{"formula": "(101) surface of α-cristobalite SiO2 with 4.9 Q³ silanols/nm²", "case": "band of the O-H stretch of weakly hydrogen-bonded OH bonded to Si (the lower in wavenumber of 2 such; one mode per cell) at the reacting site before the step O-SiMe3* + AlMe2(OiPr) → O-AlMe(OiPr)* + SiMe4 (earlier: SiMe3(NMe2) binds at O-H and loses NMe2 as HNMe2), simulation cell of 1.6 nm²", "xc": "r²SCAN+rVV10", "remark": "not checked against measurements", "infrared intensity (per cell, field normal to the surface) [km/mol]": 17}